Task: estimate the LDA result for 8H-ZnS (P63mc) (-1% biaxial strain in the (0001) plane).
Answer: electron band mass 0.17 m0
In experiments on unstrained ZnS (phase not stated), the electron mass is 0.28 m_e (300 K).

Q: What does r2SCAN give for HfO2 (P42/nmc)?
A: The length of lattice vector a is 3.577 angstrom, the c-axis length is 5.202 angstrom, the density is 10.50 g cm⁻³, the average distance from each atom to its closest neighbor is 2.059 angstrom, the shortest O nearest-neighbour distance is 2.059 angstrom and the maximum first-shell bond length around oxygen is 2.059 angstrom.
In the lab, HfO2 (phase not stated) shows a density of 10.2 g/cm³.